Calculated properties

## superlattice of alternating rutile TiO2 and GeO2 layers in the (100) orientation, fully relaxed P2/m cell, repeat of 1 + 3 cation layers
DD-PBE0 on r2SCAN+rVV10 geometries results
remark: not checked against measurements
calculated band gap: 3.31 eV

## wurtzite AlN:Hf with 6.25% cation-site substitution and 2.08% of cation sites vacant for charge compensation, cell and ions relaxed to zero stress, single Al44Hf3N48 SQS cell
r2SCAN results
remark: the same calculation in HSE06 missed its lab check
calculated band gap (counting any defect levels): 3.18 eV

## vacancy-compensated Ba-doped Pca2₁ Hf0.5Zr0.5O2, Ba on 3.12% of cation sites and vacancies on 1.56% of O sites, (001) film, +2% biaxial strain, one Zr16Hf15BaO63 SQS
HSE06 on r2SCAN+rVV10 geometries results
remark: not checked against measurements
calculated band gap (counting any defect levels): 5.19 eV

## Sc-doped monoclinic ZrO2 (P21/c) with Sc on 6.25% of cation sites and charge-compensating vacancies on 1.56% of O sites, epitaxially strained to the (111) plane of the polar phase at +2% biaxial strain, in its own lowest-energy orientation, single Zr30Sc2O63 SQS
PBEsol results
remark: not checked against measurements
calculated band gap (counting any defect levels): 3.48 eV

## Y-Nb co-doped m-ZrO2 (P21/c), 6.25 cat% Y and 6.25 cat% Nb, epitaxially strained to the (001) plane of the polar phase at -2% biaxial strain, in its own lowest-energy orientation, single Zr28Y2Nb2O64 SQS
HSE06 on r2SCAN+rVV10 geometries results
remark: not checked against measurements
calculated band gap (counting any defect levels): 4.74 eV

## 5-layer stack of BN in Ab Ca Ab Ca Ab stacking, site order: bottom to top, uppercase = anion
optB86b-vdW results
remark: not checked against measurements
calculated band gap: 4.35 eV

## tetragonal (P42/nmc) HfO2 with Lu on 3.12% of the cation sites and Ta on 3.12% of the cation sites, stress-free, one quasi-random Hf30LuTaO64 cell
HSE06 results
remark: not checked against measurements; the tetragonal cell is distorted, and is tetragonal only on average
calculated band gap (counting any defect levels): 5.58 eV

## cubic zinc-blende GaN with 33.3% of the cations substituted by Ca and 16.7% by Ta, cell and ions relaxed to zero stress, single Ga24Ca16Ta8N48 SQS cell
HSE06 on r2SCAN+rVV10 geometries results
remark: this method missed its lab check
calculated band gap (counting any defect levels): 1.77 eV

## layered hexagonal (held flat) GaN with Ca on 4.17% of the cation sites and Ti on 4.17% of the cation sites, stress-free, one quasi-random Ga44Ca2Ti2N48 cell
HSE06 on r2SCAN+rVV10 geometries results
remark: this method missed its lab check
calculated band gap (counting any defect levels): 2.72 eV

## wurtzite GaN with In on 50% of the cation sites, stress-free, one quasi-random Ga24In24N48 cell
HSE06 results
remark: this method missed its lab check
calculated band gap (counting any defect levels): 1.68 eV

## tetragonal (P42/nmc) Hf0.5Zr0.5O2:Sr with Sr at a cation-site fraction of 3.12% and compensating V_O at an O-site fraction of 1.56%, epitaxially strained to the (111) plane of the polar phase at +2% biaxial strain, in its own lowest-energy orientation, single Zr16Hf15SrO63 SQS
HSE06 on r2SCAN+rVV10 geometries results
remark: not checked against measurements; the tetragonal cell is distorted, and is tetragonal only on average
calculated band gap (counting any defect levels): 5.67 eV

## polar orthorhombic (Pca21) HfO2 with Yb on 12.5% of the cation sites and compensating vacancies on 3.12% of the O sites, stress-free, one quasi-random Hf28Yb4O62 cell, lowest unconstrained path found for polarization reversal in 32 formula units
HSE06 on r2SCAN+rVV10 geometries results
remark: 4f levels left out
calculated band gap (at the transition state): 5.68 eV